DFT results

In the lab, HgS (phase not stated) shows a formation enthalpy of -58.16 kJ/mol, or -0.3014 eV/atom (298 K).
Q: What does r2SCAN+rVV10 give for HgS (space group C2/c)?
A: The formation enthalpy is -0.2 eV/atom.

Q: What does Boltzmann equation in PET-MAD, on a structure that the potential relaxed and DFT didn't give for Ag₂AuRhS₄ (space group Pbam) (temperature: 300)?
A: The mean lattice thermal conductivity κ_L at 300 K (BTE, machine learning potential) is 6.03 W/(m K), the MLIP-BTE lattice thermal conductivity κ_L in the best-conducting direction at 300 K is 10.86 W/(m K), the lattice contribution to the thermal conductivity at 300 K, minimized over direction (Boltzmann equation, ML interatomic potential) is 2.73 W/(m K), the κ_L,max/κ_L,min at 300 K (MLIP, BTE) is 3.97, the mean lattice contribution to the thermal conductivity at 300 K with all elements monoisotopic (Boltzmann equation, machine-learnt potential) is 6.11 W/(m K) and the average phonon broadening relative to mode frequency at 300 K from the BTE with a machine-learning force field is 0.90 %.

Q: What does r2SCAN+rVV10 give for BiSnSe₃ (space group P2₁/m)?
A: The G-modulus is 14 GPa and the tensile modulus is 37 GPa.

Task: estimate the HSE result for GdScWO₆ (space group Pna2₁).
Answer: calculated bandgap 4.8 eV